formula, symmetry, case, theory, DOS within ~0.4 eV of EF [states/eV per atom]
NiZnAs, #129, "neutral native Ni interstitial, 24 atoms/cell", PBEsol, 0.459
Ca2RuRh3Si4, #115, "substitutional Co impurity at the Rh site (site 2 of 3), on 1 of 12 sublattice sites", PBEsol, 0.406
LaPt2Zn4, #136, "neutral Ar at an interstitial site, 28 atoms/cell", PBEsol, 0.349
Ta2NiAl3, P63/mmc, -, TASK, 0.389
NiZnGa, P42/mmc, -, HSE12s, 0.261
YHf11In16, #65, -, PBEsol, 0.653
WC-type niobium(III) nitride, -, "substitutional Zn impurity at the Nb site, Zn doping level: 25%", LDA, 0.431
Pt2AgCuAl4, Pmm2, "Cd substituting for Al (site 4 of 4), 1 in 16", r²SCAN, 0.240